Simulation summary

adsorbate-free Ge(100) with buckled Ge-Ge dimers in a p(2×2) arrangement, Si atom (in C4H12NSi; bonded to 2 H and N, and to Ge of the surface) of the adsorbed product of the step SiH2(NEt2)2 → SiH2(NEt2)* + NEt2*, at a coverage of 0.78/nm²
functional: PBEsol ΔSCF on r2SCAN+rVV10 geometries
remark: not checked against measurements; the product may have lower forms
core-level Si 2p3/2 binding-energy shift (relative to Si bonded to 2 H and 2 N in gaseous SiH2(NEt2)2): -1.14 eV

hydroxylated (001) surface of anatase TiO2 with 4.7 terminal OH groups per nm², Si atom (bonded to 4 Cl, and to O of the surface) of intact adsorbed SiCl4, at a coverage of 0.78/nm²
functional: HSE06 ΔSCF on r2SCAN+rVV10 geometries
remark: not checked against measurements; the real surface's full reconstruction is left out
core-level Si 2p3/2 binding-energy shift (relative to Si bonded to 4 Cl in gaseous SiCl4): -1.32 eV

amorphous SiO2 with 4.1 OH per nm², Si atom (in a molecule with no bond to the surface; bonded to O and 3 C) of intact adsorbed SiMe3(OH), coverage 0.69 per nm²
functional: HSE06 ΔSCF on r2SCAN+rVV10 geometries
remark: not checked against measurements; one small patch, and a learned potential made the glass; the surface is metastable, as it has a lower form
core-level Si 2p3/2 binding-energy shift (relative to Si bonded to O and 3 C in gaseous SiMe3(OH)): -0.29 eV

pristine (001) facet of C54-type TiSi2, Si atom (bonded to 3 H and N, and to Ti of the surface) of intact adsorbed SiH3(NiPr2), at a coverage of 0.64/nm²
functional: r2SCAN ΔSCF on r2SCAN+rVV10 geometries
remark: not checked against measurements; the thin slab distorts; the surface is metastable, as it has a lower form; a bond of the surface opens
core-level Si 2p3/2 binding-energy shift (relative to Si bonded to 3 H and N in gaseous SiH3(NiPr2), after adding the adsorbate-free surface's work function): -2.38 eV
initial-state part of the Si 2p3/2 shift (relative to Si bonded to 3 H and N in gaseous SiH3(NiPr2), after adding the adsorbate-free surface's work function): 0.59 eV
final-state (screening) part of the Si 2p3/2 shift (relative to Si bonded to 3 H and N in gaseous SiH3(NiPr2), after adding the adsorbate-free surface's work function): -2.97 eV

bare alpha-Al2O3 (0001), Si atom (bonded to 2 H, and to O and Al of the surface) of intact adsorbed SiH2, at a coverage of 0.73/nm²
functional: r2SCAN ΔSCF on r2SCAN+rVV10 geometries
remark: not checked against measurements; at best metastable, as a reacted form is lower
core-level Si 2p3/2 binding-energy shift (relative to Si bonded to 2 H in gaseous SiH2): -2.93 eV
initial-state part of the Si 2p3/2 shift (relative to Si bonded to 2 H in gaseous SiH2): -0.84 eV
final-state (screening) part of the Si 2p3/2 shift (relative to Si bonded to 2 H in gaseous SiH2): -2.09 eV

(100) surface of Si0.5Ge0.5 with each dimer capped by OH at silicon and H at germanium, the groups alternating sides along the row, Si atom (in SiH3; bonded to 3 H, and to O of the surface) of the adsorbed product of the step O-H* + SiH3(NiPr2) → O-SiH3* + HNiPr2, at a coverage of 0.82/nm²
functional: HSE06 ΔSCF on r2SCAN+rVV10 geometries
remark: not checked against measurements; one random arrangement of the alloy; the product may have lower forms
core-level Si 2p3/2 binding-energy shift (relative to Si bonded to 3 H and N in gaseous SiH3(NiPr2)): -0.45 eV

surface-hydroxylated bixbyite-structured In2O3(111) bearing 3.4 bridge-bonded OH per nm², Si atom (in C4H12NSi; bonded to 2 H and N, and to O of the surface) of the adsorbed product of the step O-H* + SiH2(NEt2)2 → O-SiH2(NEt2)* + HNEt2, at a coverage of 0.56/nm²
functional: PBEsol ΔSCF on r2SCAN+rVV10 geometries
remark: not checked against measurements; the product may have lower forms
core-level Si 2p3/2 binding-energy shift (relative to Si bonded to 2 H and 2 N in gaseous SiH2(NEt2)2): -0.90 eV

(0001) face of hexagonal-phase La2O3 after hydroxylation, with OH at an areal density of 10.0 nm⁻², Si atom (in H2ISi; bonded to 2 H and I, and to O of the surface) of reacted SiH2I2 (split into H2ISi (on O) and I (on La)), at a coverage of 0.83/nm²
functional: r2SCAN ΔSCF on r2SCAN+rVV10 geometries
remark: not checked against measurements; one of several forms of this termination; the surface is metastable, as it has a lower form; other products may be lower; a little less sure, as it converged slowly
core-level Si 2p3/2 binding-energy shift (relative to Si bonded to 2 H and 2 I in gaseous SiH2I2): -3.05 eV
final-state (screening) part of the Si 2p3/2 shift (relative to Si bonded to 2 H and 2 I in gaseous SiH2I2): -0.67 eV

fluorine-passivated Si(100)-2×1 surface with a single F on every dimer atom, Si atom (in H8NSi3; bonded to 2 H and N, and to F of the surface) of reacted trisilylamine (split into FH8NSi3 (with F from the slab, with no bond to the surface) and H (on Si)), at a coverage of 0.85/nm²
functional: HSE06 ΔSCF on r2SCAN+rVV10 geometries
remark: not checked against measurements; other products may be lower
core-level Si 2p3/2 binding-energy shift (relative to Si bonded to 3 H and N in gaseous SiH3(NSi2H6)): 0.61 eV

distorted, bare (100) slab of cubic TaN, Si atom (bonded to 3 H and Si) of intact adsorbed Si2H6, at a coverage of 0.65/nm²
functional: RPBE ΔSCF on r2SCAN+rVV10 geometries
remark: not checked against measurements; the thin slab distorts; the surface is metastable, as it has a lower form; the slab is probably too thin, so it may be 0.4 eV off; at best metastable, as a reacted form is lower
core-level Si 2p3/2 binding-energy shift (relative to Si bonded to 3 H and Si in gaseous Si2H6, after adding the adsorbate-free surface's work function): -2.73 eV

(0001)-oriented β-Si3N4 with surface concentrations of 6.0 × 10¹⁴ NH2/cm² and 6.0 × 10¹⁴ NH/cm², Si atom (in C2H7NSi; bonded to H and N, and to N of the surface) of the adsorbed product of the step N-SiH(NMe2)2* + H → N-SiH(NMe2)* + HNMe2 (earlier: SiH(NMe2)3 binds at N-H and loses NMe2 as HNMe2), at a coverage of 0.67/nm²
functional: PBEsol ΔSCF on r2SCAN+rVV10 geometries
remark: not checked against measurements; the product may have lower forms
core-level Si 2p3/2 binding-energy shift (relative to Si bonded to H and 3 N in gaseous SiH(NMe2)3): -1.50 eV

Co(0001) (clean surface), Si atom (in SiH3; bonded to 3 H, and to 3 Co of the surface) of the adsorbed product of the step SiH3(NiPr2) → SiH3* + NiPr2*, at a coverage of 1.19/nm²
functional: r2SCAN ΔSCF on r2SCAN+rVV10 geometries
remark: not checked against measurements; the product may have lower forms
core-level Si 2p3/2 binding-energy shift (relative to Si bonded to 3 H and N in gaseous SiH3(NiPr2), after adding the adsorbate-free surface's work function): -1.74 eV
initial-state part of the Si 2p3/2 shift (relative to Si bonded to 3 H and N in gaseous SiH3(NiPr2), after adding the adsorbate-free surface's work function): 1.58 eV
final-state (screening) part of the Si 2p3/2 shift (relative to Si bonded to 3 H and N in gaseous SiH3(NiPr2), after adding the adsorbate-free surface's work function): -3.32 eV

bare AlN (10-10) substrate, Si atom (in Cl3Si; bonded to 3 Cl, and to Al of the surface) of the adsorbed product of the step Si2Cl6 → SiCl3* + SiCl3* (SiCl3 = trichlorosilyl), at a coverage of 1.08/nm²
functional: r2SCAN ΔSCF on r2SCAN+rVV10 geometries
remark: not checked against measurements; the product may have lower forms
core-level Si 2p3/2 binding-energy shift (relative to Si bonded to 3 Cl and Si in gaseous Si2Cl6): -1.97 eV
initial-state part of the Si 2p3/2 shift (relative to Si bonded to 3 Cl and Si in gaseous Si2Cl6): -0.73 eV
final-state (screening) part of the Si 2p3/2 shift (relative to Si bonded to 3 Cl and Si in gaseous Si2Cl6): -1.24 eV

gaseous silanol (SiH3(OH)), Si atom (bonded to 3 H and O), isolated, in vacuum
functional: CCSD(T) with a fixed core hole on r2SCAN+rVV10 geometries
core-level Si 2p3/2 binding-energy shift (relative to Si bonded to 4 H in gaseous SiH4): 0.50 eV